DFT results

Ir on In's site in zinc-blende InP [F-43m] (charge +2, atom: P with 1 Ir at 2.27 Å and 3 In at 2.66 Å, 2.3 Å from the defect) was studied in HSE06 ΔSCF on r²SCAN geometries (remark: such values missed their lab check, which had only other elements; one k-point can split like atoms by about 0.3 eV), where its binding-energy shift of the P 2p photoemission peak from its position in the defect-free material equals 1.12 eV.
Be on Ga's site in zinc-blende GaP [F-43m] (charge -1, atom: P with 1 Be at 2.21 Å and 3 Ga at 2.35 Å, 2.2 Å from the defect) was studied in r²SCAN ΔSCF (remark: such values missed their lab check, which had only other elements; one k-point can split like atoms by about 0.3 eV), where its binding-energy shift of the P 2p photoemission peak from its position in the defect-free material equals -0.56 eV, its initial-state P 2p binding-energy shift with respect to the pristine crystal equals -0.61 eV and its final-state term of the P 2p CLS (referenced to the defect-free bulk) equals 0.05 eV.
P on Si's site next to interstitial H in ZrSiO4 [I41/amd] (charge 0, atom: P with 1 H at 1.39 Å and 4 O at 1.61 to 1.67 Å, part of the defect) was studied in PBEsol ΔSCF on r²SCAN geometries (remark: such values missed their lab check, which had only other elements), where its ΔE_B(P 2p) relative to P_Si (q = +1) equals -1.31 eV.
P replacing Si neighboring Y replacing Hf in hafnon (hafnium silicate) (charge 0, atom: P with 4 O at 1.53 to 1.55 Å, part of the defect) was studied in HSE06 ΔSCF on r²SCAN geometries (remark: such values missed their lab check, which had only other elements), where its ΔE_B(P 2p) relative to P_Si (q = +1) equals -0.45 eV.